Within r²SCAN, Pt₉MoMg₂ (space group P4/mmm) is found to have a free-carrier plasma frequency of 3.76 eV, a root mean square (RMS) electron velocity on the Fermi surface of 3.36 ×10⁵ m/s, a ρ0λ product of 13.1 ×10⁻¹⁶ Ω m², a lowest Drude plasma frequency of 2.55 eV, a max. plasma freq. of 4.24 eV and a resistivity–mean free path product along the best axis of 10.5 ×10⁻¹⁶ Ω m².

Ga₉Ru₅La₂ (space group I4/mmm) was studied in r²SCAN, where its free-carrier plasma frequency equals 2.28 eV, its root mean square (RMS) electron velocity on the Fermi surface equals 3.57 ×10⁵ m/s, its ρ0λ product equals 37.2 ×10⁻¹⁶ Ω m², its lowest Drude plasma frequency equals 2.03 eV, its max. plasma freq. equals 2.40 eV and its resistivity–mean free path product along the best axis equals 32.9 ×10⁻¹⁶ Ω m².

Sn₂Y₂Sr₂S (space group I4/mmm) was studied in r²SCAN, where its free-carrier plasma frequency equals 1.77 eV, its root mean square (RMS) electron velocity on the Fermi surface equals 4.63 ×10⁵ m/s, its ρ0λ product equals 77.8 ×10⁻¹⁶ Ω m², its lowest Drude plasma frequency equals 1.29 eV, its max. plasma freq. equals 1.97 eV and its resistivity–mean free path product along the best axis equals 65.6 ×10⁻¹⁶ Ω m².

BaAuGa2Ge (space group P4mm) was studied in r²SCAN, where its free-carrier plasma frequency equals 4.32 eV, its root mean square (RMS) electron velocity on the Fermi surface equals 7.00 ×10⁵ m/s, its ρ0λ product equals 19.4 ×10⁻¹⁶ Ω m², its lowest Drude plasma frequency equals 3.00 eV, its max. plasma freq. equals 4.85 eV and its resistivity–mean free path product along the best axis equals 15.3 ×10⁻¹⁶ Ω m².

Within r²SCAN, Ga₂Rh₂Sr (space group I4/mmm) is found to have a free-carrier plasma frequency of 2.53 eV, a root mean square (RMS) electron velocity on the Fermi surface of 4.33 ×10⁵ m/s, a ρ0λ product of 37.3 ×10⁻¹⁶ Ω m², a lowest Drude plasma frequency of 2.50 eV, a max. plasma freq. of 2.58 eV and a resistivity–mean free path product along the best axis of 33.0 ×10⁻¹⁶ Ω m².

Ga₃IrMg₃ (space group C2/m) was studied in r²SCAN, where its free-carrier plasma frequency equals 4.90 eV, its root mean square (RMS) electron velocity on the Fermi surface equals 7.11 ×10⁵ m/s, its ρ0λ product equals 15.7 ×10⁻¹⁶ Ω m², its lowest Drude plasma frequency equals 3.19 eV, its max. plasma freq. equals 6.40 eV and its resistivity–mean free path product along the best axis equals 10.0 ×10⁻¹⁶ Ω m².

Within r²SCAN, CuTi₁₀Sb₅ (space group I422) is found to have a free-carrier plasma frequency of 2.10 eV, a root mean square (RMS) electron velocity on the Fermi surface of 2.17 ×10⁵ m/s, a ρ0λ product of 26.6 ×10⁻¹⁶ Ω m², a lowest Drude plasma frequency of 1.42 eV, a max. plasma freq. of 3.03 eV and a resistivity–mean free path product along the best axis of 14.0 ×10⁻¹⁶ Ω m².

Ag₃Ca₄ (space group R-3m) was studied in r²SCAN, where its free-carrier plasma frequency equals 3.73 eV, its root mean square (RMS) electron velocity on the Fermi surface equals 3.88 ×10⁵ m/s, its ρ0λ product equals 17.0 ×10⁻¹⁶ Ω m², its lowest Drude plasma frequency equals 3.56 eV, its max. plasma freq. equals 3.82 eV and its resistivity–mean free path product along the best axis equals 16.2 ×10⁻¹⁶ Ω m².

SnPt₂Y₂ (space group Cmmm) was studied in r²SCAN, where its free-carrier plasma frequency equals 4.70 eV, its root mean square (RMS) electron velocity on the Fermi surface equals 6.21 ×10⁵ m/s, its ρ0λ product equals 14.7 ×10⁻¹⁶ Ω m², its lowest Drude plasma frequency equals 3.77 eV, its max. plasma freq. equals 5.14 eV and its resistivity–mean free path product along the best axis equals 12.6 ×10⁻¹⁶ Ω m².

AlRhNiZr (space group F-43m) was studied in r²SCAN, where its free-carrier plasma frequency equals 1.04 eV, its root mean square (RMS) electron velocity on the Fermi surface equals 1.83 ×10⁵ m/s and its ρ0λ product equals 92.4 ×10⁻¹⁶ Ω m².

Within r²SCAN, AlGaCu₄Zr₂ (space group P-3m1) is found to have a free-carrier plasma frequency of 3.72 eV, a root mean square (RMS) electron velocity on the Fermi surface of 4.61 ×10⁵ m/s, a ρ0λ product of 17.3 ×10⁻¹⁶ Ω m², a lowest Drude plasma frequency of 3.60 eV, a max. plasma freq. of 3.77 eV and a resistivity–mean free path product along the best axis of 15.5 ×10⁻¹⁶ Ω m².

Ba4HgIn (space group P4/mmm) was studied in r²SCAN, where its free-carrier plasma frequency equals 2.69 eV, its root mean square (RMS) electron velocity on the Fermi surface equals 4.61 ×10⁵ m/s, its ρ0λ product equals 32.5 ×10⁻¹⁶ Ω m², its lowest Drude plasma frequency equals 1.30 eV, its max. plasma freq. equals 3.16 eV and its resistivity–mean free path product along the best axis equals 23.7 ×10⁻¹⁶ Ω m².

Within r²SCAN, ZnY₂Ge₂ (space group C2/m) is found to have a free-carrier plasma frequency of 1.91 eV, a root mean square (RMS) electron velocity on the Fermi surface of 2.95 ×10⁵ m/s, a ρ0λ product of 44.2 ×10⁻¹⁶ Ω m², a lowest Drude plasma frequency of 1.71 eV, a max. plasma freq. of 2.02 eV and a resistivity–mean free path product along the best axis of 38.6 ×10⁻¹⁶ Ω m².

Within r²SCAN, L12 Ni₃Ge is found to have a free-carrier plasma frequency of 1.91 eV, a root mean square (RMS) electron velocity on the Fermi surface of 1.63 ×10⁵ m/s and a ρ0λ product of 25.3 ×10⁻¹⁶ Ω m².

Within r²SCAN, MnCrNbTi (space group F-43m) is found to have a free-carrier plasma frequency of 5.50 eV, a root mean square (RMS) electron velocity on the Fermi surface of 4.20 ×10⁵ m/s, a ρ0λ product of 7.31 ×10⁻¹⁶ Ω m² and a transport spin polarization Pt of -46 %.

Ru₃CoSr₂Si₄ (space group P-4m2) was studied in r²SCAN, where its free-carrier plasma frequency equals 3.26 eV, its root mean square (RMS) electron velocity on the Fermi surface equals 3.46 ×10⁵ m/s, its ρ0λ product equals 18.2 ×10⁻¹⁶ Ω m², its lowest Drude plasma frequency equals 3.04 eV, its max. plasma freq. equals 3.66 eV and its resistivity–mean free path product along the best axis equals 15.0 ×10⁻¹⁶ Ω m².

Within r²SCAN, Pd₅Sc₃ (space group Cmmm) is found to have a free-carrier plasma frequency of 3.57 eV, a root mean square (RMS) electron velocity on the Fermi surface of 4.04 ×10⁵ m/s, a ρ0λ product of 17.0 ×10⁻¹⁶ Ω m², a lowest Drude plasma frequency of 3.33 eV, a max. plasma freq. of 3.93 eV and a resistivity–mean free path product along the best axis of 14.1 ×10⁻¹⁶ Ω m².

ScLa₄Te₅ (space group I4/mmm) was studied in r2SCAN+rVV10, where its free-carrier plasma frequency equals 3.78 eV, its root mean square (RMS) electron velocity on the Fermi surface equals 4.86 ×10⁵ m/s, its ρ0λ product equals 17.8 ×10⁻¹⁶ Ω m², its lowest Drude plasma frequency equals 3.07 eV, its max. plasma freq. equals 4.09 eV and its resistivity–mean free path product along the best axis equals 15.5 ×10⁻¹⁶ Ω m².

Within r²SCAN, VNi6Ir2 (space group C2/m) is found to have a free-carrier plasma frequency of 3.90 eV, a root mean square (RMS) electron velocity on the Fermi surface of 2.83 ×10⁵ m/s, a ρ0λ product of 10.2 ×10⁻¹⁶ Ω m², a lowest Drude plasma frequency of 3.46 eV, a max. plasma freq. of 4.27 eV and a resistivity–mean free path product along the best axis of 8.86 ×10⁻¹⁶ Ω m².

Eu2MgVO6 (space group C2/m) was studied in r²SCAN, where its free-carrier plasma frequency equals 0.65 eV, its root mean square (RMS) electron velocity on the Fermi surface equals 0.39 ×10⁵ m/s, its ρ0λ product equals 47.3 ×10⁻¹⁶ Ω m², its lowest Drude plasma frequency equals 0.49 eV, its max. plasma freq. equals 0.84 eV and its resistivity–mean free path product along the best axis equals 30.8 ×10⁻¹⁶ Ω m².

TaTiB₄ (space group P6/mmm) was studied in r²SCAN, where its free-carrier plasma frequency equals 7.12 eV, its root mean square (RMS) electron velocity on the Fermi surface equals 8.71 ×10⁵ m/s, its ρ0λ product equals 8.61 ×10⁻¹⁶ Ω m², its lowest Drude plasma frequency equals 7.11 eV, its max. plasma freq. equals 7.16 eV and its resistivity–mean free path product along the best axis equals 8.55 ×10⁻¹⁶ Ω m².

Within r²SCAN, Y₆GeP₂S₃ (space group C2/m) is found to have a free-carrier plasma frequency of 4.23 eV, a root mean square (RMS) electron velocity on the Fermi surface of 7.84 ×10⁵ m/s, a ρ0λ product of 22.2 ×10⁻¹⁶ Ω m², a lowest Drude plasma frequency of 4.08 eV, a max. plasma freq. of 4.33 eV and a resistivity–mean free path product along the best axis of 20.9 ×10⁻¹⁶ Ω m².

Within r²SCAN, AlTa₂ZrC₂ (space group P6₃/mmc) is found to have a free-carrier plasma frequency of 3.86 eV, a root mean square (RMS) electron velocity on the Fermi surface of 5.86 ×10⁵ m/s, a ρ0λ product of 19.6 ×10⁻¹⁶ Ω m², a lowest Drude plasma frequency of 2.29 eV, a max. plasma freq. of 4.44 eV and a resistivity–mean free path product along the best axis of 15.0 ×10⁻¹⁶ Ω m².

Within r²SCAN, GaRu₅Mo₂B₂ (space group P4/mbm) is found to have a free-carrier plasma frequency of 3.21 eV, a root mean square (RMS) electron velocity on the Fermi surface of 4.22 ×10⁵ m/s, a ρ0λ product of 21.6 ×10⁻¹⁶ Ω m², a lowest Drude plasma frequency of 1.28 eV, a max. plasma freq. of 5.26 eV and a resistivity–mean free path product along the best axis of 8.33 ×10⁻¹⁶ Ω m².

Within r2SCAN+rVV10, Ba2LaS3 (space group C2/m) is found to have a free-carrier plasma frequency of 3.28 eV, a root mean square (RMS) electron velocity on the Fermi surface of 6.28 ×10⁵ m/s, a ρ0λ product of 29.2 ×10⁻¹⁶ Ω m², a lowest Drude plasma frequency of 3.08 eV, a max. plasma freq. of 3.40 eV and a resistivity–mean free path product along the best axis of 27.3 ×10⁻¹⁶ Ω m².

IrLa₄Se₃ (space group Cmmm) was studied in r2SCAN+rVV10, where its free-carrier plasma frequency equals 2.32 eV, its root mean square (RMS) electron velocity on the Fermi surface equals 2.73 ×10⁵ m/s, its ρ0λ product equals 27.4 ×10⁻¹⁶ Ω m², its lowest Drude plasma frequency equals 2.11 eV, its max. plasma freq. equals 2.44 eV and its resistivity–mean free path product along the best axis equals 26.1 ×10⁻¹⁶ Ω m².

Within r²SCAN, Sn₂V (space group P6₂22) is found to have a free-carrier plasma frequency of 1.57 eV, a root mean square (RMS) electron velocity on the Fermi surface of 1.63 ×10⁵ m/s, a ρ0λ product of 36.0 ×10⁻¹⁶ Ω m², a lowest Drude plasma frequency of 1.48 eV, a max. plasma freq. of 1.62 eV and a resistivity–mean free path product along the best axis of 33.9 ×10⁻¹⁶ Ω m².

Within r²SCAN, Ru₂TiHf (space group Fm-3m) is found to have a free-carrier plasma frequency of 3.19 eV, a root mean square (RMS) electron velocity on the Fermi surface of 6.41 ×10⁵ m/s and a ρ0λ product of 32.9 ×10⁻¹⁶ Ω m².

SnPd₂Te (space group P2₁/c) was studied in r²SCAN, where its free-carrier plasma frequency equals 3.28 eV, its root mean square (RMS) electron velocity on the Fermi surface equals 5.10 ×10⁵ m/s, its ρ0λ product equals 25.8 ×10⁻¹⁶ Ω m², its lowest Drude plasma frequency equals 2.60 eV, its max. plasma freq. equals 3.88 eV and its resistivity–mean free path product along the best axis equals 19.1 ×10⁻¹⁶ Ω m².

Sr2NiPt3Ge4 (space group P-4m2) was studied in r²SCAN, where its free-carrier plasma frequency equals 4.60 eV, its root mean square (RMS) electron velocity on the Fermi surface equals 5.84 ×10⁵ m/s, its ρ0λ product equals 13.9 ×10⁻¹⁶ Ω m², its lowest Drude plasma frequency equals 2.84 eV, its max. plasma freq. equals 5.27 eV and its resistivity–mean free path product along the best axis equals 10.3 ×10⁻¹⁶ Ω m².

Rh₂CrSc (space group P4/mmm) was studied in r²SCAN, where its free-carrier plasma frequency equals 3.82 eV, its root mean square (RMS) electron velocity on the Fermi surface equals 3.58 ×10⁵ m/s, its ρ0λ product equals 13.2 ×10⁻¹⁶ Ω m², its lowest Drude plasma frequency equals 3.40 eV, its max. plasma freq. equals 4.01 eV and its resistivity–mean free path product along the best axis equals 12.2 ×10⁻¹⁶ Ω m².

Ba3YMg4 (space group P4/mmm) was studied in r²SCAN, where its free-carrier plasma frequency equals 3.08 eV, its root mean square (RMS) electron velocity on the Fermi surface equals 4.40 ×10⁵ m/s, its ρ0λ product equals 23.6 ×10⁻¹⁶ Ω m², its lowest Drude plasma frequency equals 2.28 eV, its max. plasma freq. equals 3.41 eV and its resistivity–mean free path product along the best axis equals 19.2 ×10⁻¹⁶ Ω m².